orthorhombic CaNi₂P₄(010) in Fddd, #70, 6.9 Å thick layer by GGA-PBEsol => γ_surf 1.1 J/m^2
rhombohedral NiPd₂Sn₄(101̄1) in R3̄m, #166, 7.2 Å thick layer by MACE-MPA-0 (machine-learned potential) => γ_surf 0.7 J/m^2
orthorhombic Nb₂O₈RuW(010) in Cmmm, #65, 6.9 Å thick layer by PET-OMat-S (machine-learned potential) => γ_surf 0.8 J/m^2
hexagonal Ga₃RhY₂(101̄0) in P6₃/mmc, #194, 14.2 Å thick layer by vdW-DF2 (remark: doubtful: it includes the strain energy of another functional's geometry) => γ_surf 0.7 J/m^2
VMo6 in R-3m, (0001) surface, 18.8 Å film by LDA (remark: doubtful: it includes the strain energy of another functional's geometry) => γ_surf 3.5 J/m^2
monoclinic Al₂Fe₈Si(001) in C2/m, #12, 10.6 Å thick layer by GGA-PBEsol => γ_surf 2.8 J/m^2
tetragonal MoNi₂(001) in I4/mmm, #139, 10.7 Å thick layer by MACE-MPA-0 (machine-learned potential) => γ_surf 2.4 J/m^2
TaIrO4 in C2/m, (100) surface, 11.9 Å film by r²SCAN => γ_surf 1.6 J/m^2
orthorhombic Fe₃Ni₄(110) in Immm, #71, 10.1 Å thick layer by GGA-PBEsol => γ_surf 2.5 J/m^2
tetragonal AsNpTe(100) in P4/nmm, #129, 8.1 Å thick layer by optB86b-vdW+SOC (remark: doubtful: it includes the strain energy of another functional's geometry) => γ_surf 1.2 J/m^2
tetragonal Co₂GaNb₂Sb(110) in I4̄2d, #122, 8.2 Å thick layer by LDA (remark: doubtful: it includes the strain energy of another functional's geometry) => γ_surf 2.4 J/m^2
orthorhombic Ge₃HfPd₃Sc₂(010) in Amm2, #38, 11.6 Å thick layer by vdW-DF3-opt2 (remark: doubtful: it includes the strain energy of another functional's geometry) => γ_surf 1.9 J/m^2
Sc4AgCu2Ga in R-3m, (10-10) surface, 5.4 Å film by vdW-DF2 (remark: doubtful: it includes the strain energy of another functional's geometry) => γ_surf 1.3 J/m^2
monoclinic Cu₂HfSe₄Tl₂(010) in C2/m, #12, 7.7 Å thick layer by r2SCAN+rVV10+SOC (remark: doubtful: it includes the strain energy of another functional's geometry) => γ_surf 0.5 J/m^2
tetragonal ordered Ba₀.₅Ca₀.₅Te₂(100) in P4/nbm, #125, 6.9 Å thick layer by HSE => γ_surf 0.3 J/m^2
C49 Si₂Zr(100), 9.2 Å thick layer by PET-OMAD-S (machine-learned potential) => γ_surf 2.0 J/m^2